Calculated properties

Within HSE06@PBE, tellurium tetrafluoride [P212121, orthorhombic] (strained +1.5% in shear between [001] and [010]) is found to have a computed VBM–CBM gap of 5.2 eV.
NaTlSb2Se4 [C2/m, monoclinic] (+1% [001] uniaxial strain) was studied in GLLB-SC, where its computed direct band gap equals 1.044 eV.